Compound  Symmetry  Theory  Remark  Formation energy [eV/atom]
Pb2TeS  R-3m  PET-MAD-S 1.6 (machine-learned potential)  -  -0.59
Ru2FeSi  Fm-3m  r²SCAN  doubtful: it includes the strain energy of another functional's geometry  -0.45
ReVS2Se2  P3m1  LDA  doubtful: it includes the strain energy of another functional's geometry  -0.65
CoPt2Ni  Cm  optB88-vdW  -  -0.06